First-principles data

rev-vdW-DF2 predicts that HCO(ad) on a Rh(111) slab preloaded with 1.3 acac ligands per nm² (1.57 nm² cell, acac: acetylacetonate) has a d_min(C–Rh), adsorbate C to surface Rh of 2.06 angstrom, a d_min(O–Rh), adsorbate O to surface Rh of 2.08 angstrom, a length of the C–H bond in the adsorbed state of 1.11 angstrom and a length of the C–O bond in the adsorbed state of 1.29 angstrom.